Calculated properties

Calculations on Be1 Se2 Zn1 in C222, No. 21 with r2SCANh yield an E_f of -0.92 eV atom⁻¹.
With r2SCAN, we obtain for chalcopyrite Ga2AsP in I-42d an E_f of -0.49 eV atom⁻¹.
With PBE, we obtain for Li2 Ra1 Te2 in I4/mmm, No. 139 an E_f of -1.29 eV atom⁻¹.
With r2SCAN, we obtain for Ca2 Cu1 Ru1 in Amm2, No. 38 an E_f of 0.12 eV atom⁻¹.